We ran transition-state theory on r2SCAN+rVV10 on isopropoxodimethylaluminium adsorbed on bare Ru(0001) (1.01 nm² cell) and found that its activation energy of non-dissociative desorption at 250 °C (Arrhenius) is 2.56 eV, its log10 of the frequency factor for molecular desorption in s⁻¹ at 250 °C is 20.0, its log10 of the first-order rate constant for molecular desorption in s⁻¹ at 150 °C is -10.5, its log10 of the first-order rate constant for molecular desorption in s⁻¹ at 250 °C is -4.7, its log10 of the first-order rate constant for molecular desorption in s⁻¹ at 350 °C is -0.7 and its log10 of the first-order rate constant for molecular desorption in s⁻¹ at 450 °C is 2.1.

When bis(cyclopentadienyl)dimethylhafnium adsorbed on a full inhibitor layer of acetic acid (bound by AcOH + OH* → C2H3O2* + H2O; 6.7 per nm²), less one molecule per cell, on amorphous HfO2 film surface with an areal OH density of 6.7/nm² (A = 1.19 nm² per cell) is calculated with transition-state theory on HSE06-D3(BJ)//r2SCAN+rVV10 (remark: not checked against measurements; one patch of a glass that a learned potential made; with estimated vibrations), the activation energy of non-dissociative desorption at 250 °C (Arrhenius) is 0.66 eV, the log10 of the first-order rate constant for molecular desorption in s⁻¹ at 150 °C is 9.9, the log10 of the first-order rate constant for molecular desorption in s⁻¹ at 250 °C is 11.5 and the log10 of the first-order rate constant for molecular desorption in s⁻¹ at 350 °C is 12.5.

When bis(cyclopentadienyl)ruthenium adsorbed on clean (110) surface of tungsten (A = 1.13 nm² per cell) is calculated with transition-state theory on rev-vdW-DF2//r2SCAN+rVV10 (remark: this method missed its lab check on desorption; crowded by its periodic images; the adsorbed molecule has a nearly broken bond), the activation energy of non-dissociative desorption at 250 °C (Arrhenius) is 3.16 eV, the log10 of the first-order rate constant for molecular desorption in s⁻¹ at 150 °C is -19.7, the log10 of the first-order rate constant for molecular desorption in s⁻¹ at 250 °C is -12.4, the log10 of the first-order rate constant for molecular desorption in s⁻¹ at 350 °C is -7.6 and the log10 of the first-order rate constant for molecular desorption in s⁻¹ at 450 °C is -4.1.

When MoCl5 adsorbed on a full inhibitor layer of butylphosphonic acid (bound by BuPO3H2 → PC4H10O3* + ½ H2; 5.4 per nm²), less one molecule per cell, on bare Cu(111) (1.48 nm² cell) is calculated with transition-state theory on optB88-vdW//r2SCAN+rVV10 (remark: not checked against measurements; each molecule is taken to wait as the bound ion; the adsorbed precursor is ionized, so this holds only at about one per cell; the reference layer relaxed to a lower form; with estimated vibrations), the activation energy of non-dissociative desorption at 400 °C (Arrhenius) is 1.07 eV, the log10 of the first-order rate constant for molecular desorption in s⁻¹ at 250 °C is 6.5, the log10 of the first-order rate constant for molecular desorption in s⁻¹ at 400 °C is 8.9 and the log10 of the first-order rate constant for molecular desorption in s⁻¹ at 550 °C is 10.3.